CH3NCCH2 adsorbed on Si-terminated CoSi2(111); RPBE//rev-vdW-DF2 (remark: the same calculation in rev-vdW-DF2 missed its lab check); adsorption energy (negative if bound): -1.36 eV; formation energy (against CH4(g), NH3(g) and H2(g)): 4.01 eV
H elimination from cyclo[C(CH3)CH2CH2CH2CH2]* to give cyclo[C(CH3)CH2CH2CH2CH]* + H* on the Si-terminated (011) face of PtSi (b < a < c); harmonic transition-state theory on RPBE//rev-vdW-DF2; log10 of the forward rate constant in s⁻¹ (200 °C): 2.6; log10 of the forward rate constant in s⁻¹ (300 °C): 4.5; log10 of the forward rate constant in s⁻¹ (400 °C): 5.8; log10 of the backward rate constant in s⁻¹ (300 °C, per site at unit coverages): 1.4
clean ruthenium (0001) surface, reaction [C6H17NSi2]H* + Ru(EtCp)2 → [C6H17NSi2]Ru(EtCp)* + EtCpH (Ru(EtCp)2 = bis(ethylcyclopentadienyl)ruthenium) at a full inhibitor layer of hexamethyldisilazane (bound by SiMe3(NHSiMe3) → Si2C6H18N* + ½ H2; 1.9 per nm²), lateral cell area 1.57 nm², under 10 Pa of gas; transition-state theory on rev-vdW-DF2//r2SCAN+rVV10 (remark: not checked against measurements; with estimated vibrations); log10 of the net rate per site in s⁻¹, ignoring competing reactions (150 °C): -28.6; log10 of the net rate per site in s⁻¹, ignoring competing reactions (250 °C): -22.9; log10 of the net rate per site in s⁻¹, ignoring competing reactions (350 °C): -19.0
HCN* → CH* + N* on Al/Rh-terminated RhAl(110); r2SCAN+rVV10//rev-vdW-DF2 (remark: not checked against measurements); reaction energy (each species adsorbed separately): 0.74 eV
InGaZnO4 (amorphous, low density, 4.75 g/cm³), O atom (bonded to 2 In and 1 Ga at 1.84 to 2.08 Å), defect-free, melt-quenched sample 2; r2SCAN with semicore states (remark: such values missed their lab check; a learned potential made the glass); quadrupole coupling C_Q of ¹⁷O: 4.74 MHz
SiClF3 adsorbed on Si-terminated hexagonal MoSi2(10-11); rev-vdW-DF2; zero-point energy change on adsorption: 0.02 eV; net Bader charge on the adsorbate: -0.05 e; work function change on adsorption (one adsorbate per 1.07 nm²): 0.01 eV; highest harmonic wavenumber of the adsorbate: 965 cm-1
a single Cu adatom on α-cristobalite SiO2(101) with 4.9 NH2 per nm², unreacted with the surface; GGA-PBEsol (remark: the same calculation in r2SCAN+rVV10 missed its lab check; the surface is metastable, as it has a lower form); binding energy against the free atom (positive if bound): 1.05 eV
fluorine interstitial (F_i) in amorphous In-Ga oxide with In:Ga = 1:1, at a site where it rests at charge -1 as a fluoride ion, with F bonded to In at 2.14 Å, Fermi level at the conduction band minimum, against ½F2; r²SCAN (remark: a learned potential made the glass; not checked against measurements; one site in one model); formation energy (charge -1): -3.09 eV